First-principles data

nonpolar orthorhombic Pbcn polymorph of Hf0.5Zr0.5O2 at an Be cation fraction of 3.12% and a compensating O-vacancy site fraction of 1.56%, no applied stress, one SQS realization with cell contents Zr16Hf15BeO63; r²SCAN (remark: not checked against measurements); shortest pseudocubic lattice parameter 4.964 Å; intermediate pseudocubic lattice constant 5.217 Å; longest pseudocubic axis 5.707 Å
Hf0.5Zr0.5O2 with the monoclinic P21/c crystal structure, ε_xx = ε_yy = -2% referred to the polar phase's (111) plane, this phase's own lowest-energy orientation, one SQS realization, Hf16Zr16O64; GGA-PBEsol (remark: not checked against measurements; the monoclinic phase is strongly distorted); shortest pseudocubic lattice parameter 5.038 Å; intermediate pseudocubic lattice constant 5.152 Å; longest pseudocubic axis 5.349 Å
t-ZrO2:La (P42/nmc) with 12.5% La on the cation sublattice and 3.12% charge-compensating V_O on the O sublattice, ε_xx = ε_yy = -2% referred to the polar phase's (111) plane, this phase's own lowest-energy orientation, one SQS realization, Zr28La4O62; r²SCAN (remark: not checked against measurements; the tetragonal cell is distorted, and is tetragonal only on average); shortest pseudocubic lattice parameter 5.150 Å; intermediate pseudocubic lattice constant 5.164 Å; longest pseudocubic axis 5.260 Å
t-phase HfO2 (space group P42/nmc) with 12.5 cation% Ce, ε_xx = ε_yy = -2% referred to the polar phase's (111) plane, this phase's own lowest-energy orientation, one SQS realization, Hf28Ce4O64; DFT-LDA (remark: not checked against measurements; the tetragonal cell is distorted, and is tetragonal only on average); shortest pseudocubic lattice parameter 5.063 Å; intermediate pseudocubic lattice constant 5.074 Å; longest pseudocubic axis 5.166 Å
Si-substituted Pbca HfO2 (antipolar orthorhombic), Si/(all cations) = 6.25%, ε_xx = ε_yy = +2% referred to the polar phase's (111) plane, this phase's own lowest-energy orientation, one SQS realization, Hf30Si2O64; r2SCAN+rVV10 (remark: not checked against measurements); shortest pseudocubic lattice parameter 5.038 Å; intermediate pseudocubic lattice constant 5.075 Å; longest pseudocubic axis 5.236 Å
t-ZrO2:Gd (P42/nmc) with 6.25% Gd on the cation sublattice and 1.56% charge-compensating V_O on the O sublattice, ε_xx = ε_yy = -1% referred to the polar phase's (111) plane, this phase's own lowest-energy orientation, one SQS realization, Zr30Gd2O63; GGA-PBEsol (remark: not checked against measurements); shortest pseudocubic lattice parameter 5.074 Å; intermediate pseudocubic lattice constant 5.087 Å; longest pseudocubic axis 5.170 Å
Mg-doped antipolar orthorhombic Pbca HfO2 with 3.12% Mg on the cation sites and 1.56% charge-compensating O vacancies on the O sites, no applied stress, one SQS realization with cell contents Hf31MgO63; r2SCAN+rVV10 (remark: not checked against measurements); shortest pseudocubic lattice parameter 4.990 Å; intermediate pseudocubic lattice constant 5.059 Å; longest pseudocubic axis 5.212 Å
oxygen-deficient HfO2 in the antipolar Pbca phase, with 3.12% of oxygen sites empty and no charge compensation, lattice-matched to the (001) plane of the polar phase at 0% biaxial strain, in its own lowest-energy orientation, Hf32O62 supercell; DFT-LDA (remark: not checked against measurements); shortest pseudocubic lattice parameter 4.947 Å; intermediate pseudocubic lattice constant 4.974 Å; longest pseudocubic axis 5.182 Å
antipolar orthorhombic (Pbca) Hf0.5Zr0.5O2 with Al on 6.25% of the cation sites, Ce on 3.12% of the cation sites and compensating vacancies on 1.56% of the O sites, stress-free, one quasi-random Zr15Hf14Al2CeO63 cell; r2SCAN+rVV10 (remark: not checked against measurements); shortest pseudocubic lattice parameter 5.012 Å; intermediate pseudocubic lattice constant 5.052 Å; longest pseudocubic axis 5.218 Å
vacancy-compensated Sc-doped Hf0.5Zr0.5O2 (monoclinic, P21/c) with 18.8% Sc on cation sites and 4.69% vacancies on O sites, no applied stress, one SQS realization with cell contents Hf13Zr13Sc6O61; DFT-LDA (remark: not checked against measurements); shortest pseudocubic lattice parameter 5.086 Å; intermediate pseudocubic lattice constant 5.104 Å; longest pseudocubic axis 5.230 Å
antipolar orthorhombic (Pbca) HfO2 with Sr on 6.25% of the cation sites and compensating vacancies on 3.12% of the O sites, with the dopants filling adjacent cation planes in turn, normal to the polar phase's b axis, Hf30Sr2O62 supercell, cell shape and volume relaxed to zero stress; GGA-PBEsol (remark: not checked against measurements); shortest pseudocubic lattice parameter 5.004 Å; intermediate pseudocubic lattice constant 5.103 Å; longest pseudocubic axis 5.252 Å
antipolar orthorhombic HfO2 (space group Pbca) with an anion-site N fraction of 6.25% and a compensating O-site vacancy fraction of 3.12%, Hf32O58N4 supercell, cell shape and volume relaxed to zero stress; r2SCAN+rVV10 (remark: not checked against measurements); shortest pseudocubic lattice parameter 5.009 Å; intermediate pseudocubic lattice constant 5.073 Å; longest pseudocubic axis 5.196 Å
t-phase ZrO2 (space group P42/nmc) with 12.5 cation% Ti, no applied stress, one SQS realization with cell contents Zr28Ti4O64; GGA-PBEsol (remark: not checked against measurements); shortest pseudocubic lattice parameter 5.039 Å; intermediate pseudocubic lattice constant 5.057 Å; longest pseudocubic axis 5.213 Å
La,Ce-codoped t-ZrO2 (P42/nmc) with 12.5% La and 6.25% Ce on the cation sublattice and 3.12% of O sites vacant for charge compensation, no applied stress, one SQS realization with cell contents Zr26La4Ce2O62; GGA-PBEsol (remark: not checked against measurements; the tetragonal cell is distorted, and is tetragonal only on average); shortest pseudocubic lattice parameter 5.166 Å; intermediate pseudocubic lattice constant 5.193 Å; longest pseudocubic axis 5.208 Å
(Gd, Ta)-codoped t-HfO2 (P42/nmc) with dopants on 12.5% and 12.5% of cation sites, respectively, no applied stress, one SQS realization with cell contents Hf24Gd4Ta4O64; DFT-LDA (remark: not checked against measurements); shortest pseudocubic lattice parameter 5.053 Å; intermediate pseudocubic lattice constant 5.061 Å; longest pseudocubic axis 5.106 Å
vacancy-compensated Sc-doped Hf0.5Zr0.5O2 (monoclinic, P21/c) with 6.25% Sc on cation sites and 1.56% vacancies on O sites, ε_xx = ε_yy = +3% referred to the polar phase's (001) plane, this phase's own lowest-energy orientation, one SQS realization, Hf15Zr15Sc2O63; r²SCAN (remark: not checked against measurements); shortest pseudocubic lattice parameter 5.109 Å; intermediate pseudocubic lattice constant 5.202 Å; longest pseudocubic axis 5.415 Å
yttrium and gadolinium co-doped monoclinic ZrO2 (P21/c) on 6.25% and 6.25% of cation sites respectively, with 3.12% of O sites vacant for charge compensation, no applied stress, one SQS realization with cell contents Zr28Y2Gd2O62; r²SCAN (remark: not checked against measurements); shortest pseudocubic lattice parameter 5.199 Å; intermediate pseudocubic lattice constant 5.247 Å; longest pseudocubic axis 5.357 Å
monoclinic (P21/c) ZrO2 with Ca on 3.12% of the cation sites and compensating vacancies on 1.56% of the O sites, stress-free, one quasi-random Zr31CaO63 cell; DFT-LDA (remark: not checked against measurements); shortest pseudocubic lattice parameter 5.098 Å; intermediate pseudocubic lattice constant 5.182 Å; longest pseudocubic axis 5.254 Å
monoclinic (P21/c) Hf0.5Zr0.5O2 with uncompensated vacancies on 3.12% of the O sites, clamped to the polar phase's (001) plane at 0% biaxial strain, in its own lowest orientation, one quasi-random Hf16Zr16O62 cell; DFT-LDA (remark: not checked against measurements); shortest pseudocubic lattice parameter 4.998 Å; intermediate pseudocubic lattice constant 5.195 Å; longest pseudocubic axis 5.195 Å
vacancy-compensated La-doped Hf0.5Zr0.5O2 (monoclinic, P21/c) with 6.25% La on cation sites and 1.56% vacancies on O sites, ε_xx = ε_yy = -1% referred to the polar phase's (001) plane, this phase's own lowest-energy orientation, one SQS realization, Hf15Zr15La2O63; r²SCAN (remark: not checked against measurements); shortest pseudocubic lattice parameter 5.027 Å; intermediate pseudocubic lattice constant 5.245 Å; longest pseudocubic axis 5.350 Å
tetragonal (P42/nmc) HfO2 with Zr on 75% of the cation sites, with the dopants filling adjacent cation planes in turn, normal to the polar phase's a axis, stress-free, Zr24Hf8O64 cell; r2SCAN+rVV10; shortest pseudocubic lattice parameter 5.073 Å; intermediate pseudocubic lattice constant 5.073 Å; longest pseudocubic axis 5.195 Å
vacancy-compensated Mg-doped HfO2 (monoclinic, P21/c) with 6.25% Mg on cation sites and 3.12% vacancies on O sites, no applied stress, one SQS realization with cell contents Hf30Mg2O62; GGA-PBEsol (remark: not checked against measurements); shortest pseudocubic lattice parameter 5.105 Å; intermediate pseudocubic lattice constant 5.147 Å; longest pseudocubic axis 5.272 Å
Ga,Sc-codoped t-ZrO2 (P42/nmc) with 6.25% Ga and 6.25% Sc on the cation sublattice and 3.12% of O sites vacant for charge compensation, no applied stress, one SQS realization with cell contents Zr28Ga2Sc2O62; DFT-LDA (remark: not checked against measurements); shortest pseudocubic lattice parameter 5.033 Å; intermediate pseudocubic lattice constant 5.034 Å; longest pseudocubic axis 5.040 Å
vacancy-compensated Sr-doped Pca2₁ ZrO2, Sr on 3.12% of cation sites and vacancies on 1.56% of O sites, ε_xx = ε_yy = +1% referred to the polar phase's (001) plane, this phase's own lowest-energy orientation, one SQS realization, Zr31SrO63; DFT-LDA (remark: not checked against measurements); shortest pseudocubic lattice parameter 4.994 Å; intermediate pseudocubic lattice constant 5.071 Å; longest pseudocubic axis 5.275 Å
t-HfO2:Y (P42/nmc) with 12.5% Y on the cation sublattice and 3.12% charge-compensating V_O on the O sublattice, ε_xx = ε_yy = 0% referred to the polar phase's (111) plane, this phase's own lowest-energy orientation, one SQS realization, Hf28Y4O62; r2SCAN+rVV10 (remark: not checked against measurements; the tetragonal cell is distorted, and is tetragonal only on average); shortest pseudocubic lattice parameter 5.115 Å; intermediate pseudocubic lattice constant 5.119 Å; longest pseudocubic axis 5.120 Å
Al-doped antipolar orthorhombic Pbca HfO2 with 6.25% Al on the cation sites and 1.56% charge-compensating O vacancies on the O sites, ε_xx = ε_yy = +1% referred to the polar phase's (001) plane, this phase's own lowest-energy orientation, one SQS realization, Hf30Al2O63; GGA-PBEsol (remark: not checked against measurements); shortest pseudocubic lattice parameter 4.938 Å; intermediate pseudocubic lattice constant 5.048 Å; longest pseudocubic axis 5.271 Å
tetragonal (P42/nmc) Hf0.5Zr0.5O2 with Ge on 18.8% of the cation sites, stress-free, one quasi-random Hf13Zr13Ge6O64 cell; GGA-PBEsol (remark: not checked against measurements; the tetragonal cell is distorted, and is tetragonal only on average); shortest pseudocubic lattice parameter 4.993 Å; intermediate pseudocubic lattice constant 5.031 Å; longest pseudocubic axis 5.248 Å
ZrO2 with the monoclinic P21/c structure and dual cation substitution by Ca (6.25%) and W (6.25%), no applied stress, one SQS realization with cell contents Zr28Ca2W2O64; r²SCAN (remark: not checked against measurements); shortest pseudocubic lattice parameter 5.156 Å; intermediate pseudocubic lattice constant 5.228 Å; longest pseudocubic axis 5.329 Å
t-ZrO2 (P42/nmc), ε_xx = ε_yy = +2% referred to the polar phase's (111) plane, this phase's own lowest-energy orientation; DFT-LDA (remark: not checked against measurements); shortest pseudocubic lattice parameter 5.066 Å; intermediate pseudocubic lattice constant 5.068 Å; longest pseudocubic axis 5.169 Å
Mg-doped antipolar orthorhombic Pbca HfO2 with 3.12% Mg on the cation sites and 1.56% charge-compensating O vacancies on the O sites, ε_xx = ε_yy = -2% referred to the polar phase's (001) plane, this phase's own lowest-energy orientation, one SQS realization, Hf31MgO63; r²SCAN (remark: not checked against measurements); shortest pseudocubic lattice parameter 4.927 Å; intermediate pseudocubic lattice constant 5.134 Å; longest pseudocubic axis 5.234 Å
Ti-substituted Pbca HfO2 (antipolar orthorhombic), Ti/(all cations) = 37.5%, no applied stress, one SQS realization with cell contents Hf20Ti12O64; GGA-PBEsol (remark: not checked against measurements); shortest pseudocubic lattice parameter 4.872 Å; intermediate pseudocubic lattice constant 4.953 Å; longest pseudocubic axis 5.121 Å
m-phase Hf0.5Zr0.5O2 (P21/c) with a germanium content of 6.25% of all cations, ε_xx = ε_yy = 0% referred to the polar phase's (111) plane, this phase's own lowest-energy orientation, one SQS realization, Hf15Zr15Ge2O64; DFT-LDA (remark: not checked against measurements; the monoclinic phase is strongly distorted); shortest pseudocubic lattice parameter 5.013 Å; intermediate pseudocubic lattice constant 5.117 Å; longest pseudocubic axis 5.327 Å